Simulation summary

Zr10FeSb5 in C2
functional: HSE12s
remark: doubtful: the cells may be in different spin or electronic states, so their differences needn't come from the stated change
spin polarisation near the Fermi level: -6.61 %

(110) TaV2W3 surface in P4/mmm, thickness t = 8.8 Å
functional: DFT (PBEsol)
surface energy γ: 3.10 J m-2

InGaAl2Sb4 in Amm2
functional: HSE06 hybrid DFT
calculated widest band gap in the vicinity of the Fermi level: 1.064 eV
calculated occupied-unoccupied gap: 1.064 eV

W in Pm-3n, (110) surface, 4.4 Å film
functional: EAM (force field)
surface energy γ: 2.17 J m-2
measured: W (Im-3m): mean surface energy 2.9 J/m² (crystal-vapour)

Y4PSe2S in P2/m, Cl substituting for S, 1 in 4
functional: HSE06 hybrid DFT
average DOS within approximately ±0.4 eV of the Fermi level: 0.326 states/eV per atom

AgInSn3 in C2/m, (110) surface, 12.7 Å film
functional: r2SCAN meta-GGA
average DOS within approximately ±0.2 eV of the Fermi level: 0.365 states/eV per atom

Ba2SiTe4 in P21/m
functional: r2SCAN meta-GGA
mean interatomic distance between silicon and its 4 nearest neighbouring atoms: 2.510 Å

SnGe2SiO8 in P2/m
functional: rigid-ion Morse (force field)
G_VRH: 133.9 GPa
polycrystalline Young's modulus (Hill): 345.0 GPa
highest Γ-point phonon frequency of the simulation cell: 956.8 cm⁻¹
polycrystalline Poisson's ratio ν (Hill average): 0.288
longitudinal sound velocity v_l (polycrystalline): 8.676 km s⁻¹
v_t (polycrystal): 4.735 km s⁻¹